Computed values

Compound; System; Functional; Remark; Result
a-Si3N4 with 4.3 NH2/nm² and 4.3 NH/nm²; "etch step (*N)SiF3 + HF(g) → *NH + SiF4(g) (HF breaking the last Si-N back bond, with a neighbouring group of the surface as the proton's relay; once the site has reacted with 2 HF), Si site with initial Si-F bond lengths of 1.58, 1.58 and 1.58 Å and Si-N of 1.67 Å, cleavage of the 1.67 Å bond, 1.16 nm² surface cell"; RPBE//r2SCAN+rVV10; "not checked against measurements; its edge-sharing tetrahedra may be unusually reactive; one patch of a glass that a learned potential made; one site of one small amorphous model; the surface is metastable, as it has a lower form"; reaction energy from separated reactants to separated products -0.40 eV
hydroxylated rutile SnO2(110) with 4.7 on-top OH and 4.7 bridging OH per square nanometre; reaction O-H* + Sn(iPr)(NMe2)3 → O-Sn(iPr)(NMe2)2* + HNMe2 (first ligand exchange), surface cell area 1.29 nm²; HSE06-D3(BJ)//r2SCAN+rVV10; "not checked against measurements; other bonds change too; sensitive to the slab's thickness"; "reaction energy from separated reactants to separated products -1.19 eV; reaction energy from separated reactants to adsorbed products, before desorption -1.69 eV; ΔE_des of the gaseous product 0.50 eV"
reaction Ta(HN(CH3)2)(N(CH3)2)4(NH2)* → Ta(N(CH3)2)4(NH2)* + HN(CH3)2* on N-terminated ε-TaN(10-11); -; RPBE//rev-vdW-DF2; this method puts whole depositions too far uphill; energy of reaction with all species adsorbed separately -1.39 eV
the reaction Ru(cyclo[CH2CHCHCHCHCH])* → Ru* + cyclo[CH2CHCHCHCHCH]* on Ru(10-15) precovered with 11.8 O per nm²; 1.35 nm² cell; rev-vdW-DF2; "this method puts whole depositions too far uphill; the layer rearranges into a higher form than its reference, and a lower one may exist; an adsorbed state may be short-lived; the search may have missed a lower arrangement of the layer"; energy of reaction with all species adsorbed separately 0.18 eV